Simulation summary

| compound | symmetry | system | lab value | method | remark | defect formation energy [eV] |
|---|---|---|---|---|---|---|
| ScInN2 | P3m1, No. 156 | neutral In_Sc defect, 36-atom cell, from the pure elements | - | PBEsol | - | 3.56 |
| FeB-type HfSi | Pnma | neutral Si vacancy, 32-atom cell, Hf-rich | - | SevenNet-l3i5 (machine-learned potential) | - | 0.26 |
| Co4NiSi10 | C2/m | neutral Si interstitial, 45-atom cell, from the pure elements | - | LDA | doubtful: it includes the strain energy of another functional's geometry | 1.71 |
| Ti2Y2GeSi | P4mm, No. 99 | neutral V_Si defect, 24-atom cell, from the pure elements | - | LDA | - | 3.48 |
| Ga4Mn | Im-3m, No. 229 | neutral Mn_Ga defect, 30-atom cell, Ga-rich | - | PBEsol | - | 2.45 |
| Zn2GeSiN4 | Pc, No. 7 | neutral Si_Ge defect, 32-atom cell, from the pure elements | - | revPBE+D3 | doubtful: it includes the strain energy of another functional's geometry | -2.36 |
| GeSc2SeTe3 | - | neutral Se vacancy in a sheet, 28-atom cell, from the pure elements | - | LDA | doubtful: it includes the strain energy of another functional's geometry | 1.58 |
| AlN | - | neutral V_Al defect in a sheet, 32-atom cell, N-rich | - | PBE+D3(BJ) | doubtful: it includes the strain energy of another functional's geometry | 7.79 |
| In4SrBaAs4 | P-3m1, No. 164 | neutral Ba_i defect, 30-atom cell, from the pure elements | - | PET-OMat-S (machine-learned potential) | - | -0.15 |
| Zn3Mg2O5 | R3m, No. 160 | neutral Mg_i defect, 30-atom cell, from the pure elements | - | PBE+rVV10L | doubtful: it includes the strain energy of another functional's geometry | 0.57 |
| Sn3Ge5 | Amm2 | neutral Ge vacancy (site 3 of 4), 32-atom cell, Ge-rich | - | PBE | - | 1.54 |
| AlGa2N3 | Cm, No. 8 | neutral V_Ga defect (site 4 of 4), 24-atom cell, from the pure elements | - | PBE+D3(BJ) | doubtful: it includes the strain energy of another functional's geometry | 7.42 |
| Mg3Sb2P4 | P-43m | neutral Sb vacancy (site 1 of 2), 36-atom cell, from the pure elements | - | r2SCAN | - | -1.21 |
| Au | - | neutral C_i defect, 27-atom cell, from the pure elements | - | PBEsol | doubtful | 4.45 |
| cubic Laves phase Pd2Sr | Fd-3m, No. 227 | neutral V_Pd defect, 24-atom cell, Pd-rich | - | LDA | doubtful: it includes the strain energy of another functional's geometry | 1.98 |
| NbGaS2Se2 | Pm, No. 6 | neutral V_Ga defect, 24-atom cell, from the pure elements | - | r²SCAN+D3(BJ) | - | 2.56 |
| Mg3Zn5O8 | Amm2 | neutral Zn vacancy (site 1 of 3), 32-atom cell, from the pure elements | - | LDA | - | 6.13 |
| Ti | Fm-3m | neutral Ti vacancy, 27-atom cell, from the pure elements | Ti (P63/mmc): vacancy formation energy 1.27 eV | GFN1-xTB (tight binding) | - | 0.69 |
| AlAg2Li | Fm-3m, No. 225 | neutral V_Al defect, 32-atom cell, from the pure elements | - | r2SCAN | - | 1.40 |
| RuCoPd2Si8 | P2/m | neutral Si vacancy (next to 2 Co, 1 Pd, 1 Ru and 6 Si), 24-atom cell, from the pure elements | - | LDA | - | 2.21 |
| Chevrel-phase Mo6LaS8 | - | neutral La_Mo defect, 30-atom cell, from the pure elements | - | PBE | - | 0.23 |
| MoWN2 | P3m1, No. 156 | neutral V_Mo defect, under +1% of biaxial strain in the (0001) plane, 36-atom cell, from the pure elements | - | optB88-vdW | doubtful: it includes the strain energy of another functional's geometry | -1.72 |
| GeSi5N8 | I-4, No. 82 | neutral Li_i defect, 28-atom cell, from the pure elements | - | SCAN | doubtful: it includes the strain energy of another functional's geometry | 3.92 |
| ZrSeTe | P-6m2 | neutral Se vacancy, 24-atom cell, from the pure elements | - | PBE+D3(BJ) | - | 2.06 |